monoclinic hafnium(IV) oxide, In_Hf-Liᵢ complex, charge +1, spin 1/2, about C1 symmetry, nucleus: Hf with 7 O at 2.05 to 2.24 Å, 3.56 Å from the atom with the most spin by HSE06 (remark: the isotropic part lacks core polarization) → principal ¹⁷⁷Hf hyperfine value (smallest in size) -11.3 MHz, principal ¹⁷⁷Hf hyperfine value (middle in size) -11.5 MHz, principal ¹⁷⁷Hf hyperfine value (largest in size) -12.8 MHz
ordered Hf₀.₅Zr₀.₅O₂ (space group Pc, No. 7), Al_Zr-Y_Zr complex, polar orthorhombic phase, Hf and Zr in alternate (001) planes, charge -1, spin 1/2, about C1 symmetry, nucleus: Hf with 7 O at 2.03 to 2.30 Å, 2.3 Å from the atom with the most spin by HSE06 (remark: this charge is never the stable one; the isotropic part lacks core polarization) → principal ¹⁷⁷Hf hyperfine value (smallest in size) -9.52 MHz, principal ¹⁷⁷Hf hyperfine value (middle in size) -9.60 MHz, principal ¹⁷⁷Hf hyperfine value (largest in size) -10.3 MHz
zircon-type hafnium(IV) silicate, Al_Si-Si_Hf complex, charge 0, spin 1/2, about C1 symmetry, nucleus: Hf with 8 O at 2.10 to 2.43 Å, 3.54 Å from the atom with the most spin by HSE06 (remark: a lower, rearranged state exists; the isotropic part lacks core polarization) → principal ¹⁷⁷Hf hyperfine value (smallest in size) -7.81 MHz, principal ¹⁷⁷Hf hyperfine value (middle in size) -8.92 MHz, principal ¹⁷⁷Hf hyperfine value (largest in size) -9.41 MHz